{"compound": "ordered Hf0.5Zr0.5O2", "space_group": "P2_1", "system": "C_Hf defect, ordered alloy", "method": "G0W0 from r²SCAN + r²SCAN relaxation energies", "remark": "the host's gap may be too narrow; the carriers probably lie mostly on the host's atoms; not converged with the cell's size; not checked against measurements", "E(-2/0) - E_VBM [eV]": 4.28}